DFT (r2SCAN) gives C on N's site next to interstitial Ga in wurtzite GaN [P63mc] a complex binding energy (energy released on pairing) for C_N^1- + Ga_i^3+ → (C_N-Ga_i)^2+ of 2.18 eV and a complex binding energy (energy released on pairing) for C_N^1- + Ga_i^1+ → (C_N-Ga_i)^0 of 1.26 eV.